Simulation summary

Within r2SCAN+rVV10, Sc2CoNi5B4 (Cmmm) (remark: doubtful: the cell and its end members may not have kept one structure) is found to have an energy of mixing from ScCo3B2 and ScNi3B2 in the P6/mmm structure of -10.75 meV/atom.